Computed values

Crystal; System; Method; Remark; Result
organosilicate glass (SiCOH) with two methyl groups to three Si (modelled as Si27C18O45H54); reaction Si-O + H2S → Si-SH + H-O of one molecule with one Si-O bond, at one 1.63 Å bond picked for a low transition state, with the attacked Si bonded to 4 O, and the leaving O to 2 Si at an angle of 126° to the bond; r2SCAN on r2SCAN+rVV10 geometries; "the same calculation in r2SCAN+rVV10 missed its lab check on reaction energies; the glass is a bond-switching model"; reaction energy relative to the gas-phase molecule and the pristine glass (negative = exothermic) 0.44 eV
non-crystalline HfO₂ with 6.7 surface OH groups per square nanometer; reaction O-H* + Ru(EtCp)(NC4H4) → O-Ru(NC4H4)* + EtCpH (Ru(EtCp)(NC4H4) = (ethylcyclopentadienyl)(pyrrolyl)ruthenium), 1.19 nm² supercell; optB88-vdW//r2SCAN+rVV10; "not checked against measurements; one patch of a glass that a learned potential made"; "energy of the adsorbed products relative to the separated reactants -0.56 eV; net reaction energy with reactants and products at infinite separation 0.74 eV; reaction energy for desorption of the gaseous product 1.30 eV"
CCH₂CH₂CCCH₂CHC* → CCH₂CH₂C* + CCH₂CHC* on Ir(211); -; RPBE//rev-vdW-DF2; not checked against measurements; ΔE_r (each adsorbed species calculated separately) 0.00 eV
CH₃NH* fragmentation step giving CH₃* + NH* on a NiAl(110) slab with an Al/Ni mixed termination; -; optB88-vdW//rev-vdW-DF2; not checked against measurements; ΔE_r (each adsorbed species calculated separately) -0.02 eV